{"formula": "hydroxylated α-cristobalite SiO2(101) (single silanols, 4.9 OH/nm²)", "case": "surface O atom (bonded to Si, and to Hf of the adsorbate; 0.4 Å below the adsorbate-free surface's top heavy atom) beside the adsorbed product of the step O-Hf(C5H5)(NMe2)2* + NH3 → O-Hf(C5H5)(NH2)(NMe2)* + HNMe2 (earlier: HfCp(NMe2)3 binds at O-H and loses NMe2 as HNMe2), θ = 0.61 nm⁻²", "xc": "r2SCAN on r2SCAN+rVV10 geometries", "remark": "the product may have lower forms", "initial-state Bader charge of O (no core hole) [e]": -1.47, "q_Bader(O) with the core hole (hole charge included) [e]": -0.84}